DFT results

In2AsPS6 (space group Imm2, #44) by GGA-PBEsol => directional harmonic mean hole mass ⟨1/mh*⟩⁻¹ 0.686 m0, alloy formation enthalpy from the Immm parent compounds InPS3 and InAsS3 1.400 meV per atom
SrPdSi3 (space group Fmm2, #42) by TPSS => near-Fermi-level density of states (DOS, window half-width ≈ 0.4 eV) 0.318 states/eV per atom
Ru2GeSn (space group P4/mmm), neutral Sn-on-Ge antisite, 32-atom cell by r2SCAN+SOC => near-Fermi-level density of states (DOS, window half-width ≈ 0.4 eV) 0.282 states/eV per atom
InAl3P2Sb2 (space group P3m1, #156) by GGA-PBEsol => computed minimum direct band gap 0.289 eV
Zr3N2S (space group P6_3/mmc, #194), bromine on the sulfur site, sublattice concentration 1/6 by HSE06 hybrid DFT (remark: doubtful: the cell isn't fully relaxed) => substitutional energy 2.49 eV
La2Ir2Cu (space group Immm), (100) surface, 8.6 Å film by BEEF-vdW => computed bandgap 0.00 eV
Hf3Mn2Pd (101) (space group P4/mmm, #123), film thickness 9.0 Å by HSE06 hybrid DFT => net magnetic moment μ 0.44 μ_B/atom
ordered Ta0.25Nb1.75N (space group P3m1, #156), oxygen on the nitrogen site (site 2 of 4), sublattice concentration 1/16 by r2SCAN meta-GGA => substitutional energy -0.37 eV